Formula; Symmetry; Case; Functional; Bader charge of P (one atom 3.5 Å from the defect's centre) [e]; Bader charge of In (one atom 4.1 Å from the defect's centre) [e]; Bader charge of In (one atom 4.2 Å from the defect's centre) [e]; Bader charge of P (one atom 5.3 Å from the defect's centre) [e]; Bader charge of P (mean over 4 atoms 5.4 Å from the defect's centre) [e]; Bader charge of P (one atom 5.5 Å from the defect's centre) [e]
zinc-blende indium phosphide; F-43m; phosphorus vacancy complexed with nitrogen incorporated on the phosphorus sublattice, in the q = +1 charge state; DFT (r2SCAN); -0.82; 0.56; 0.94; -0.80; -0.83; -0.81